Formula  System  Theory  Remark  Result
melt-quenched amorphous InGaZnO4 (quench rate 3 K/ps)  O atom (bonded to 2 In and 1 Ga; 3.29 Å from the defect) at interstitial H (charge +1; as a hydroxyl; nearest metals Ga at 2.2 Å, Zn at 2.4 Å, Zn at 2.4 Å, Zn at 2.5 Å and In at 2.7 Å)  DFT (r2SCAN)  not checked against measurements; a learned potential made the glass; without the cell's charged background, about 0.2 eV higher per unit of positive charge; with the core hole its sign may differ  initial-state O 1s core-level binding energy shift relative to the O average in the defect-free film -0.06 eV; O 1s BE shift (initial state only, same atom, defective minus pristine) 0.16 eV
amorphous oxide with a metal composition of In:Ga:Zn = 4:1:1  O vacancy holding two H (charge +2)  DFT (r2SCAN)  not checked against measurements; a learned potential made the glass; without the cell's charged background, about 0.2 eV higher per unit of positive charge; with the core hole its sign may differ; some sites aren't minima in HSE06; some sites include a lasting rearrangement of the glass  O 1s core-level shift ΔEB in the initial-state approximation, averaged over O within 4 Å of the defect excluding hydroxyl groups and referenced to those atoms without the defect (mean value for 7 sites) 0.19 eV; initial-state ΔEB(O 1s) (mean for non-hydroxyl O within 4 Å of the defect, referenced to the same atoms in the defect-free cell, lowest of 7 sites) 0.09 eV; highest of 7 per-site averages of the initial-state O 1s XPS binding energy shift for non-hydroxyl oxygen within 4 Å of the defect, with respect to the same atoms in its absence 0.24 eV
indium gallium oxide (amorphous, 1 In per 2 Ga)  O atom (bonded to 1 In and 2 Ga; 3.53 Å from the defect) at an O vacancy holding one H (charge +1; as H on metal; the missing O was bonded to 1 In and 2 Ga; nearest metals Ga at 1.8 Å, Ga at 1.9 Å, In at 2.1 Å, Ga at 3.0 Å and Ga at 3.3 Å)  DFT (r2SCAN)  not checked against measurements; a learned potential made the glass; without the cell's charged background, about 0.2 eV higher per unit of positive charge; with the core hole its sign may differ  initial-state O 1s core-level binding energy shift relative to the O average in the defect-free film 0.43 eV; O 1s BE shift (initial state only, same atom, defective minus pristine) 0.11 eV
indium zinc oxide (amorphous, 2 In per 1 Zn)  O atom (bonded to 3 In and 1 Zn; 3.70 Å from the defect) at an O vacancy (charge +2; the missing O was bonded to 3 In and 1 Zn; nearest metals Zn at 2.0 Å, In at 2.4 Å, In at 2.5 Å, In at 2.6 Å and In at 3.3 Å)  DFT (r2SCAN)  not checked against measurements; a learned potential made the glass; without the cell's charged background, about 0.2 eV higher per unit of positive charge; with the core hole its sign may differ  initial-state O 1s core-level binding energy shift relative to the O average in the defect-free film 0.30 eV; O 1s BE shift (initial state only, same atom, defective minus pristine) 0.17 eV
amorphous oxide with a metal composition of In:Ga:Zn = 3:1:2  O atom (bonded to 1 In, 1 Ga and 1 Zn; 3.33 Å from the defect) at interstitial H (charge -1; as H on metal; nearest metals Ga at 1.7 Å, In at 1.9 Å, In at 2.3 Å, Zn at 3.2 Å and Ga at 3.5 Å)  DFT (r2SCAN)  not checked against measurements; a learned potential made the glass; usually not the lowest form at this charge; without the cell's charged background, about 0.2 eV higher per unit of positive charge; with the core hole its sign may differ  initial-state O 1s core-level binding energy shift relative to the O average in the defect-free film -0.08 eV; O 1s BE shift (initial state only, same atom, defective minus pristine) -0.29 eV
amorphous In-Ga-Zn oxide (In:Ga:Zn = 3:2:1)  O atom (bonded to 3 In and 1 Zn; 3.68 Å from the defect) at interstitial H (charge +1; as a hydroxyl; nearest metals Zn at 2.3 Å, In at 2.4 Å, In at 2.6 Å, In at 2.7 Å and In at 3.5 Å)  DFT (r2SCAN)  not checked against measurements; a learned potential made the glass; without the cell's charged background, about 0.2 eV higher per unit of positive charge; with the core hole its sign may differ  initial-state O 1s core-level binding energy shift relative to the O average in the defect-free film -0.07 eV; O 1s BE shift (initial state only, same atom, defective minus pristine) 0.18 eV
amorphous oxide with a metal composition of In:Ga:Zn = 5:1:3  O atom (bonded to 2 In and 1 Ga; to 3 In and 1 Ga without the defect; 2.86 Å from the defect) at interstitial H (charge -1; as a hydroxyl; nearest metals Zn at 2.3 Å, In at 2.6 Å, Ga at 2.8 Å, In at 2.9 Å and Zn at 3.0 Å)  DFT (r2SCAN)  not checked against measurements; a learned potential made the glass; it may ionize in a larger cell; metals trap two of the electrons, and in HSE06 such forms are almost never as stable as charge +1; without the cell's charged background, about 0.2 eV higher per unit of positive charge; with the core hole its sign may differ  initial-state O 1s core-level binding energy shift relative to the O average in the defect-free film -0.32 eV; O 1s BE shift (initial state only, same atom, defective minus pristine) -0.01 eV
indium zinc oxide (amorphous, 1 In per 2 Zn)  O atom (bonded to 2 In and 2 Zn; to 2 In and 3 Zn without the defect; 2.90 Å from the defect) at interstitial H (charge +1; as a hydroxyl; nearest metals Zn at 2.5 Å, Zn at 2.6 Å, Zn at 2.6 Å, Zn at 2.7 Å and Zn at 2.9 Å)  DFT (r2SCAN)  not checked against measurements; a learned potential made the glass; without the cell's charged background, about 0.2 eV higher per unit of positive charge; with the core hole its sign may differ  initial-state O 1s core-level binding energy shift relative to the O average in the defect-free film 0.06 eV; O 1s BE shift (initial state only, same atom, defective minus pristine) 0.14 eV
amorphous In-Ga oxide (In:Ga = 1:1)  O atom (bonded to 3 Ga; 3.14 Å from the defect) at an O vacancy holding two H (charge 0; as two H on metals; the missing O was bonded to 2 In and 2 Ga; nearest metals Ga at 2.2 Å, Ga at 2.2 Å, In at 2.3 Å, In at 2.8 Å and In at 3.4 Å)  DFT (r2SCAN)  not checked against measurements; a learned potential made the glass; with the core hole its sign may differ  initial-state O 1s core-level binding energy shift relative to the O average in the defect-free film 0.36 eV; O 1s BE shift (initial state only, same atom, defective minus pristine) 0.17 eV
amorphous oxide with a metal composition of In:Ga:Zn = 3:1:1  O atom (bonded to 2 In and 2 Ga; 3.82 Å from the defect) at interstitial H (charge -1; as a hydroxyl; nearest metals Ga at 2.6 Å, Ga at 2.7 Å, In at 2.7 Å, In at 2.8 Å and In at 3.2 Å)  DFT (r2SCAN)  not checked against measurements; a learned potential made the glass; metals trap two of the electrons, and in HSE06 such forms are almost never as stable as charge +1; without the cell's charged background, about 0.2 eV higher per unit of positive charge; with the core hole its sign may differ  initial-state O 1s core-level binding energy shift relative to the O average in the defect-free film 0.51 eV; O 1s BE shift (initial state only, same atom, defective minus pristine) -0.09 eV
amorphous oxide with a metal composition of In:Ga:Zn = 1:3:6  O atom (bonded to 2 Ga and 1 Zn; 3.42 Å from the defect) at interstitial H (charge +1; as a hydroxyl; nearest metals Zn at 2.3 Å, Zn at 2.4 Å, Zn at 2.8 Å, Zn at 2.9 Å and In at 2.9 Å)  DFT (r2SCAN)  not checked against measurements; a learned potential made the glass; without the cell's charged background, about 0.2 eV higher per unit of positive charge; with the core hole its sign may differ  initial-state O 1s core-level binding energy shift relative to the O average in the defect-free film 0.36 eV; O 1s BE shift (initial state only, same atom, defective minus pristine) 0.13 eV
indium gallium oxide (amorphous, 3 In per 1 Ga)  O atom (neighbours Ga at 1.86 Å (which has 3 O), In at 2.13 Å (5 O), In at 2.21 Å (5 O); 1.88 Å from the defect) at an O vacancy with one H 3.6 Å away (charge -1; as H on metal; the missing O was bonded to 3 In and 1 Ga; the metals nearest to the vacant site are Ga at 1.3 Å, In at 1.7 Å, In at 2.6 Å, In at 2.6 Å and In at 3.7 Å)  DFT (r2SCAN)  not checked against measurements; a learned potential made the glass; metals trap two of the electrons, and in HSE06 such forms are almost never as stable as charge +1; without the cell's charged background, about 0.2 eV higher per unit of positive charge; with the core hole its sign may differ  initial-state O 1s core-level binding energy shift relative to the O average in the defect-free film -0.27 eV; O 1s BE shift (initial state only, same atom, defective minus pristine) -0.78 eV